First-principles data

1. HfSnS2Se2 (Pm), neutral Se-on-Sn antisite, 24-atom cell, from the pure elements: r2SCAN+rVV10 (remark: doubtful: it includes the strain energy of another functional's geometry) defect formation energy 1.67 eV
2. ScInGa2O6 (R3), neutral Sc vacancy, 40-atom cell, from the pure elements: GGA-PBEsol defect formation energy 12.94 eV
3. MgZnO2 (P3m1, #156), point defect v(Zn)^{0} (site 2 of 3), 36-atom cell, μ_i = μ_i(pure element): SevenNet-0 (machine-learned potential) defect formation energy 5.41 eV
4. delta-NbH2, point defect v(Nb)^{0}, in the niobium-rich limit, using a cell of 24 atoms: LDA (remark: doubtful: it includes the strain energy of another functional's geometry) defect formation energy 2.35 eV
5. Sn3SiGe4 (Cm, #8), point defect v(Sn)^{0} (site 2 of 3), 32-atom cell, μ_i = μ_i(pure element): r²SCAN defect formation energy 1.99 eV
6. HfZr3C4 (Pm-3m, #221), point defect v(Zr)^{0}, 32-atom cell, μ_i = μ_i(pure element): r²SCAN defect formation energy 9.46 eV
7. NiS (P42/mmc, #131), point defect H(i)^{0}, in the sulfur-rich limit, using a cell of 32 atoms: LAK (remark: doubtful: it includes the strain energy of another functional's geometry) defect formation energy 0.73 eV
8. In2AlP3 (P3m1, #156), point defect v(In)^{0} (site 1 of 2), 24-atom cell, μ_i = μ_i(pure element): MACE-MPA-0 (machine-learned potential) defect formation energy 2.99 eV
9. Al2CS (R3m), neutral S-on-C antisite, 28-atom cell, from the pure elements: GGA-PBEsol defect formation energy -0.96 eV
10. InGa2As3 (P3m1, #156), point defect In(Ga)^{0} (site 2 of 2), 24-atom cell, μ_i = μ_i(pure element): GGA-PBE (remark: doubtful) defect formation energy 0.21 eV
11. GaB2AsSb2 (Cm, #8), point defect B(Ga)^{0}, 30-atom cell, μ_i = μ_i(pure element): GGA-PBE (remark: doubtful: it includes the strain energy of another functional's geometry) defect formation energy 0.87 eV
12. NiPt3Si4 (I4mm, #107), point defect v(Pt)^{0} (6-fold site), 32-atom cell, μ_i = μ_i(pure element): MACE-MPA-0 (machine-learned potential) defect formation energy 2.00 eV